{"compound": "single Co adatom at a close-packed step of Pd(100)", "method": "PBEsol", "ΔE(terrace → step foot) [eV]": -0.392}
{"compound": "4H-SiC", "space_group": "P63mc", "system": "Au substituting for Si, 4H polytype, charge +1, spin 1, on the hexagonal site of Si, about Cs symmetry, nucleus: Si with 4 C at 1.86 to 1.88 Å, 1.86 Å from the atom with the most spin, mean of 2 alike", "method": "r2SCAN on HSE06 geometries", "remark": "the ground state is unsure", "net unpaired spin inside the atomic Voronoi polyhedron [electrons]": 0.008}
{"compound": "clean Ti(0001) surface", "system": "Si atom (in C5H14NSi; bonded to N and 3 C) of reacted SiMe3(NMe2) (split into C5H14NSi (on Ti) and H (on Ti)), at a coverage of 0.84/nm²", "method": "PBEsol ΔSCF on r2SCAN+rVV10 geometries", "remark": "its lab check passed, but had no case like this; other products may be lower", "BE(Si 2p3/2) relative to the Fermi edge with single-line experimental calibration [eV]": 101.30}
{"compound": "F-43m GaSb containing 5.5×10²⁰ cm⁻³ of C_Sb defects (3.12% of Sb sites)", "system": "periodic impurity array (q = 0), undoped r2SCAN+rVV10 latt. params., w/o SOC", "method": "LAK on r2SCAN geometries", "remark": "the same calculation in HSE06 missed its lab check", "computed band gap change of the undoped host at the same hole concentration in a jellium background [eV]": -0.005, "increase in the optical gap ΔEg,opt (undoped host, equal hole density in jellium) [eV]": 0.466, "hole optical mass in the jellium-doped pure host at equal carrier density [m_e]": 0.326, "unscreened plasma energy of the undoped host at the same hole concentration with a jellium background [eV]": 1.52}
{"compound": "P_Si–H complex near the Si(001)/HfO2 interface", "system": "8.5 Å below the upper HfO2/Si(001) interface (interface 1), in the Si", "method": "HISS", "remark": "one site in one model; the passivant doesn't stay bonded at the defect; the same calculation in HSE06 missed its lab check", "thermodynamic charge-state transition energy (+2/0) from the top of the silicon valence band [eV]": 0.50}
{"compound": "a single Al adatom on Pt(100)", "method": "transition-state theory on r2SCAN+rVV10", "remark": "this method missed its lab check on barriers", "hopping rate per path in the easiest direction at 25 °C [s⁻¹]": 2.6e-11, "hopping rate per path in the easiest direction at 100 °C [s⁻¹]": 1.4e-06, "hopping rate per path in the easiest direction at 250 °C [s⁻¹]": 0.33, "hopping rate per path in the easiest direction at 400 °C [s⁻¹]": 320}
{"compound": "TaB2", "space_group": "P6/mmm", "system": "Ti diffusing by the vacancy mechanism, occupying the Ta lattice site, associated with a missing Ta atom", "method": "PBEsol on r2SCAN geometries", "remark": "not checked against measurements", "vacancy–solute binding energy, positive for attraction [eV]": -0.02}
{"compound": "amorphous Y2O3", "system": "reaction Y-O + HCl → Y-Cl + H-O of one molecule with one Y-O bond, lowest found in a search over such bonds", "method": "rev-vdW-DF2 on r2SCAN+rVV10 geometries", "remark": "the same calculation in r2SCAN+rVV10 missed its lab check on reaction energies; a learned potential made the glass; the search is unsure in glasses with a metal; the attacked bond doesn't fully break; includes a lasting rearrangement of the glass; includes a settling of the glass itself", "ΔrE relative to the infinitely separated molecule and glass, negative if exoergic [eV]": -1.96}
{"compound": "rutile SnO2", "space_group": "P42/mnm", "system": "Al on Sn's site next to Sb on Sn's site, in its lowest form at each charge", "method": "DD-r2SCAN", "remark": "not checked against measurements", "relaxation volume ΔV_rel of the +1 charge state, Fermi energy at the valence band edge [Å³]": -9.4, "relaxation volume for q = +1, EF at the CBM [Å³]": -0.8}
{"compound": "Al(CH3) adsorbed on Al/Rh-terminated RhAl(110) precovered with 5.9 Al(CH3) per nm²", "system": "slab cell with a surface area of 1.01 nm²", "method": "rev-vdW-DF2", "remark": "this method missed its lab check on clean surfaces", "formation energy relative to Al(s), CH4(g) and H2(g) [eV]": -0.01, "E_ads − E_ads(clean surface), positive if weaker [eV]": 0.94}
{"compound": "free-standing 1H-MoTe2 monolayer with one top-face Te monovacancy and a single Ne atom on the sheet", "method": "HSE06-D3(BJ) on r2SCAN+rVV10 geometries", "remark": "r2SCAN+rVV10 missed its lab check on the few such cases measured", "upper-side physisorption energy E_ads, negative for binding [eV]": -0.058}
{"compound": "β-Si3N4(0001) with 6.0 F and 6.0 NH per nm²", "system": "ligand transfer F* + AlCl(CH3)2 → CH3* + AlFCl(CH3), which hands CH3 to a top Si atom (originally bonded to 3 N and 1 F), 1.50 nm² cell", "method": "transition-state theory on ωB97M-V//r2SCAN+rVV10", "remark": "r2SCAN+rVV10 missed its lab check on barriers; a higher saddle may lie on the way", "log10 of the pseudo-first-order rate constant in s⁻¹ per free site, from the gas at 1 Torr and 150 °C": -12.8, "log10 of the pseudo-first-order rate constant in s⁻¹ per free site, from the gas at 1 Torr and 250 °C": -10.6, "log10 of the pseudo-first-order rate constant in s⁻¹ per free site, from the gas at 1 Torr and 350 °C": -9.1, "lg(k/s⁻¹) at 150 °C, reactant already adsorbed": -10.4, "lg(k/s⁻¹) at 250 °C, reactant already adsorbed": -6.3, "lg(k/s⁻¹) at 350 °C, reactant already adsorbed": -3.5}
{"compound": "reaction MoCp(CO)2* → Mo(CO)2* + (Cp)* on Mo(110) precovered with 11.4 O per nm²", "system": "slab cell with a surface area of 1.75 nm²", "method": "rev-vdW-DF2", "remark": "this method missed its lab check on clean surfaces' barriers; the layer rearranges into a higher form than its reference, and a lower one may exist; the layer has a lower arrangement that the search missed; the barrier may be far too high, as the path may not begin at the reactant's lowest pose; the surface itself rearranges; the saddle is mainly another motion than the bond's breaking", "Ea,rev (from separately adsorbed products) [eV]": 1.37}
{"compound": "InP(001)-2×4 mixed-dimer surface, clean", "system": "reaction NH3(g) → NH2* + H* (dissociative adsorption; NH2 goes to the In atom and H to the P atom) at the two atoms of one dimer (bare In and bare P), A_cell = 2.77 nm²", "method": "transition-state theory on HSE06-D3(BJ)//r2SCAN+rVV10", "remark": "r2SCAN+rVV10 missed its lab check on barriers", "log_10 r for barrier crossing from the gas phase (r in s⁻¹ per unoccupied site, p = 1 Torr, T = 400 °C)": -1.2, "log_10 r for barrier crossing from the gas phase (r in s⁻¹ per unoccupied site, p = 1 Torr, T = 550 °C)": -0.4, "log_10 r for barrier crossing from the gas phase (r in s⁻¹ per unoccupied site, p = 1 Torr, T = 700 °C)": 0.2, "lg(k/s⁻¹) for passage over the barrier from the adsorbed state at 400 °C": 2.3, "lg(k/s⁻¹) for passage over the barrier from the adsorbed state at 550 °C": 4.1, "lg(k/s⁻¹) for passage over the barrier from the adsorbed state at 700 °C": 5.3}
{"compound": "an extra Ru atom in amorphous SiBCN with 8% H", "system": "charge -1, Fermi level at mid-gap, mean over cells' lowest sites", "method": "DD-PBE0 on r2SCAN geometries", "remark": "not checked against measurements; the glass is a bond-switching model; charge or spin leaves the guest in some cells; the guest binds to a flaw of the glass in some cells; the glass settled further in some cells", "solution energy relative to an isolated Ru atom [eV]": -3.24}
{"compound": "gaseous Ru(PF3)5", "system": "name: pentakis(trifluorophosphine)ruthenium", "method": "PBE0-D3(BJ)//ωB97X-D3(BJ)", "remark": "not checked against measurements", "first vertical ionization energy [eV]": 9.02, "adiabatic ionization energy (AIE) [eV]": 7.72, "electron affinity (adiabatic) [eV]": 1.36, "anion vertical detachment energy [eV]": 3.08}
{"compound": "corundum (Al2O3)", "system": "Tc substituting for Al, q = +3, S = 1/2, approximately C1 symmetry", "method": "HSE06", "summed spin population Σρ(Al) [electrons]": 0.02, "summed spin population Σρ(O) [electrons]": 0.22, "summed spin population Σρ(Tc) [electrons]": 0.76}
{"compound": "O vacancy near the monoclinic-ZrO2(001)/amorphous-SiO2 interface", "system": "0.5 Å inside m-ZrO2 from interface #2, site bound to 1 Si plus 2 Zr", "method": "HSE06", "remark": "one site in one model; a nearby site is lower; a lower state of another sort isn't counted; this method missed its lab check", "height of the +2/0 charge-state transition level above the valence band maximum of monoclinic ZrO2 [eV]": 4.07, "(+2/0) trap depth below the conduction band of monoclinic ZrO2 (EC − ET) [eV]": 1.13, "thermodynamic transition level ε(+2/0) relative to the valence band maximum of amorphous SiO2 [eV]": 4.70, "E_CBM(a-SiO2) − ε(+2/0) [eV]": 2.78}
{"compound": "amorphous Ga-Zn oxide (Ga:Zn = 1:1)", "system": "O atom (bonded to 1 Ga and 2 Zn; 2.80 Å from the defect) at interstitial H (charge -1; as H on metal; nearest metals Ga at 1.6 Å, Zn at 2.2 Å, Ga at 2.5 Å, Zn at 2.9 Å and Zn at 3.0 Å)", "method": "LAK on r2SCAN geometries", "remark": "such values missed their lab check; a learned potential made the glass; usually not the lowest form at this charge", "nuclear quadrupole coupling constant C_Q of ¹⁷O [MHz]": 4.92}
{"compound": "Ti(NH2)Br3 + NH3 → Ti(NH2)2Br2 + HBr (gas-phase protonolysis)", "method": "transition-state theory with Eckart tunneling on PBE0-D3(BJ)//ωB97X-D3(BJ)", "remark": "the same calculation in ωB97M-V missed its lab check on rates", "log10 of the bimolecular rate constant in cm³/(molecule·s) at 100 °C (high-pressure limit)": -20.7, "log10 of the bimolecular rate constant in cm³/(molecule·s) at 200 °C (high-pressure limit)": -19.3, "log10 of the bimolecular rate constant in cm³/(molecule·s) at 300 °C (high-pressure limit)": -18.3, "log10 of the bimolecular rate constant in cm³/(molecule·s) at 400 °C (high-pressure limit)": -17.6}
{"compound": "orthorhombic (oIII, Pca2_1) ZrO2 with 1.56% of its oxygen sites left vacant without charge compensation", "system": "(111) film at -2% biaxial strain, Zr32O63 cell, lowest unconstrained path found for polarization reversal in 32 formula units", "method": "PBEsol", "remark": "not checked against measurements; a path that begins at a vacancy wasn't tried", "switching barrier Eb [meV per formula unit]": 23.5}
{"compound": "the aqueous cleavage of the Si-O bond of Si(OH)2-O in the ring Si(OH)2O(SiH2O)3 (a cluster model of SiO2) by H2PO4⁻", "system": "3 further explicit waters, etchant at 1 mol/L, associative path", "method": "r2SCAN-D4/SMD//B3LYP-D4", "remark": "this method missed its lab check", "ΔGRC relative to isolated reactants (T = 25 °C) [kJ mol⁻¹]": 0.1, "first transition-state free energy referenced to the reactants at infinite separation (silicon–oxygen bond formation, 25 °C) [kJ mol⁻¹]": 45.1, "relative free energy ΔG of the adduct IM1 at 25 °C (separated reactants taken as zero) [kJ mol⁻¹]": 37.7, "G_rel of the 2nd TS (H transfer, 25 °C, reference: reactants at infinite separation) [kJ mol⁻¹]": 60.9, "ΔG(IM2) relative to isolated reactants (adduct, T = 25 °C) [kJ mol⁻¹]": 63.5, "G(product complex) − G(separated reactants) at 25 °C [kJ mol⁻¹]": 0.9}
{"compound": "adsorbate-free anatase TiO2(101)", "system": "ordered monolayer of the carboxylic acid C13H23F3O2 (R-COOH → RCOO* + H*, R = 12,12,12-trifluorododecyl, H* on a surface anion)", "method": "r2SCAN+rVV10 on rev-vdW-DF2 geometries", "remark": "this kind of calculation missed its lab check; at one density or more, protons moved, so the layer isn't quite the equation's product", "packing density with the lowest energy per molecule among 2.58, 3.45 and 3.88 [molecules/nm²]": 2.58}
{"compound": "(CH3)3CNH2* on Ir(111) at an EtCp precoverage of 1.9 nm⁻²", "system": "slab cell with a surface area of 1.61 nm²", "method": "rev-vdW-DF2", "remark": "this method missed its lab check on clean surfaces", "binding energy to the surface (negative if bound) [eV]": -1.32}